C10H5F5Fe (P21/m) was studied in SOGGA11-X, where its theoretical band gap equals 7.0 eV.